| Crystal | System | Theory | Remark | Transition level above valence band of In0.5Ga0.5As (+1/0) [eV] | Transition level above valence band of In0.5Ga0.5As (0/-2) [eV] |
|---|---|---|---|---|---|
| regular As-As bond with added H and F near the interface of Al2O3 on As-terminated In0.5Ga0.5As(001) | distance from interface 1 1.2 Å, within In0.5Ga0.5As, upper (001) face ending in As and adjoining Al2O3 | TASK | one site in one model; one charge is only metastable; includes a wider rearrangement of the stack; the same calculation in HSE06 missed its lab check | -0.44 | 1.12 |